Simulation summary

amorphous InGaZnO4 of low density (4.75 g/cm³), O atom (of those within 4 Å) whose 1s level changes most at an O vacancy (charge 0)
functional: LAK with a full core hole on r2SCAN geometries
remark: such values missed their lab check; a learned potential made the glass; some sites aren't minima in HSE06; some sites include a lasting rearrangement of the glass
onset of the O K-edge absorption (where the cross-section reaches 0.25 Mb, with 1 eV broadening, calibrated to ZnO's measured peak, mean over 15 sites): 531.46 eV
onset of the O K-edge absorption (where the cross-section reaches 0.25 Mb, with 1 eV broadening, calibrated to ZnO's measured peak, lowest of 15 sites): 530.70 eV
onset of the O K-edge absorption (where the cross-section reaches 0.25 Mb, with 1 eV broadening, calibrated to ZnO's measured peak, highest of 15 sites): 531.93 eV
scatter (1σ) of the onset of the O K-edge absorption (over 15 sites): 0.35 eV
onset of the O K-edge absorption (where the cross-section reaches 0.25 Mb, with 1 eV broadening, calibrated to ZnO's measured peak, mean over the 3 sites where it's bonded to 2 In and 1 Ga): 531.61 eV
onset of the O K-edge absorption (where the cross-section reaches 0.25 Mb, with 1 eV broadening, calibrated to ZnO's measured peak, mean over the 4 sites where it's bonded to 1 In, 1 Ga and 1 Zn): 531.17 eV